Simulation summary

AuCu3Sn4 in C2/m by PET-OMat-S (machine-learned potential) (remark: without LO-TO splitting) => highest zone-center phonon 211 cm-1
Cd3SSeTe in P3m1, chlorine-for-sulfur substitution (ClS) (site 2 of 2), site fraction 1/6 by r²SCAN => substitution energy 0.58 eV
SiGe in Cm, Bi substituting for Ge (site 2 of 6), 8.33% Bi by GGA-PBEsol => lattice constant a 9.693 Å, lattice constant b 3.945 Å, lattice constant c 15.36 Å, mean distance from the doped site to its 4 nearest neighbours 2.675 Å, change in volume per atom 3.153 %
W2Mo3Si3 in Ibam, bismuth-for-silicon substitution (BiSi) (next to 4 Mo, 2 Si and 4 W), dopant: Bi, 16.7% by GGA-PBE => density of states within about 0.4 eV of the Fermi level 0.653 states/eV per atom
In2Al2P3As in Pmm2, germanium-for-aluminum substitution (GeAl) (next to 4 P), site fraction 1/8 by AM05 => theoretical widest gap near the Fermi level 0.831 eV, theoretical gap between filled and empty levels 0.000 eV
PbSiC2 in P-4m2 by GGA-PBEsol => lattice constant a 3.363 Å, lattice constant c 4.852 Å
TiWAl4 in Amm2 by SevenNet-l3i5 (machine-learned potential) => formation energy -0.27 eV/atom
WTiO4 in I-4m2 by LDA => formation energy -2.80 eV/atom
Ta3Pb in Pm-3n, hafnium-for-tantalum substitution (HfTa), site fraction 1/24 by GGA-PBE (remark: doubtful: it includes the strain energy of another functional's geometry) => substitution energy -0.19 eV
ordered Sc0.5Al0.5N in R-3m, tin-for-aluminum substitution (SnAl), site fraction 1/7 by GGA-PBEsol => lattice constant a 3.054 Å, lattice constant c 14.89 Å, mean distance from the doped site to its 6 nearest neighbours 2.166 Å, change in volume per atom 2.706 %
CoNiSi4 in P4/mmm by MACE-MPA-0 (machine-learned potential) => volume 13.1 Å³/atom
PtPdSi2 in Pmc21, tin-for-silicon substitution (SnSi) (next to 2 Pd, 4 Pt and 2 Si), 6.25% Sn-doped, at a (010) biaxial strain of +2.4% (ordered structure's axes) by GGA-PBE => density of states within about 0.4 eV of the Fermi level 0.273 states/eV per atom